Simulation summary

According to TPSS, rhombohedral ordered Si0.5Sn0.5 (space group R-3m, rhombohedral) has a volume of 28 Å³/atom.